DFT results

Compound  Symmetry  Case  Theory  Result
In2TeS2  Cmc2_1  -  DFT-HSE06  calculated minimum vertical gap between the valence and conduction bands 1.74 eV
VCu3Te3Se  R3m  -  DFT-r2SCAN  mass per unit volume 5.91 g/cm^3; signed distance to the hull of all other phases (positive above) 2 meV per atom; cohesive energy per atom 3.58 eV per atom
(111)-oriented AlNd3C surface  Pm-3m  -  DFT-r2SCAN  γ_surf 1.08 J m-2
ScTiP  P4/nmm  -  DFT-r2SCAN  formation energy -1.24 eV per atom
Na2KSb  Fm-3m  -  DFT-r2SCAN  incompressibility 21 GPa
CrFeTeO6  P4_2nm  -  DFT-HSE06  calculated band gap 2.82 eV
Al2NiTi3C  R3m  NM calculation  DFT-r2SCAN  calculated band gap 0.00 eV
Pd2BaS4  P2_1/m  -  DFT-HSE06  calculated band gap 1.76 eV
(10-1)-oriented LaSb3S6 surface  P2_1/m  -  DFT-r2SCAN  γ_surf 0.14 J m-2
BaZnOS  Cmcm  -  DFT-r2SCAN  mass per unit volume 5.33 g/cm^3; signed distance to the hull of all other phases (positive above) -24 meV per atom; cohesive energy per atom 4.36 eV per atom
(101)-oriented Al6PdMg surface  P4/mmm  -  DFT-r2SCAN  γ_surf 1.05 J m-2
BiErBa2O6  C2/m  Ge substituting for Bi (Ge_Bi)  the study of a defect (r2SCAN, against HSE06's band edges, with one trapped carrier's self-interaction removed)  defect formation energy at mid-gap under the most favorable growth conditions 1.34 eV
HgCuAgSiS4  I-4  -  DFT-r2SCAN  net spin moment 0.00 μ_B/atom
(-111)-oriented PdNi7Si8 surface  P-1  NM calculation  DFT-PBEsol  γ_surf 1.82 J m-2
pyrochlore yttrium pyrogermanate  Fd-3m  -  py-sc-fermi, on r2SCAN's energies with HSE06's band edges  EF − E_VBM (T = 700 K) 1.47 eV; log10 of the free hole concentration in cm⁻³ at 700 K 10.9
K2MgZnF6  P4/mmm  -  DFT-r2SCAN  incompressibility 81 GPa